DFT results

clean (0001) surface of ruthenium, reaction Hf(NEtMe)4 → Hf(NEtMe)3* + NEtMe* (Hf(NEtMe)4 = tetrakis(ethylmethylamido)hafnium) at a full inhibitor layer of bis(dimethylamino)dimethylsilane (bound by SiMe2(NMe2)2 → SiC6H17N2* + ½ H2; 1.9 per nm²), 1.57 nm² cell, gas at 10 Pa | transition-state theory on rev-vdW-DF2//r²SCAN+rVV10 (remark: not checked against measurements; a product has no bond to the surface, and might desorb; an unconfirmed saddle; other bonds change too; the inhibitors move aside, over an unknown barrier; the product can fall back, so it assumes a further step that takes 1 s; with estimated vibrations) | log10 of the net rate per site in s⁻¹ at 150 °C, for this reaction in the absence of competing ones: -37.5 | log10 of the net rate per site in s⁻¹ at 250 °C, for this reaction in the absence of competing ones: -32.6 | log10 of the net rate per site in s⁻¹ at 350 °C, for this reaction in the absence of competing ones: -30.6
polar orthorhombic (Pca21) ZrO2 with Si on 6.25% of the cation sites, (001) film at -3% biaxial strain, one quasi-random Zr30Si2O64 cell, uniform polarization reversal with the polar and spacer layers swapping roles | LDA (remark: the same calculation in r2SCAN+rVV10 missed its lab check; real films switch at far lower fields) | intrinsic switching field from the maximum slope of the energy path, forward: 13.3 MV/cm | intrinsic coercive field from the maximum slope of the switching path, backward: 13.2 MV/cm